DFT results

Compound; Space group; Theory; Inverse range of the dielectric screening [Å⁻¹]
LaSiTe₃; No. 148; a fit to the RPA's screening (on r²SCAN's bands); 1.15
YbGaAlSe₂S₂; No. 75; a fit to the RPA's screening (on r²SCAN's bands); 1.24
Be₂P₂O₇; No. 62; a fit to the RPA's screening (on r²SCAN's bands); 1.42
CsZn₄As₃; No. 123; a fit to the RPA's screening (on r²SCAN's bands); 1.21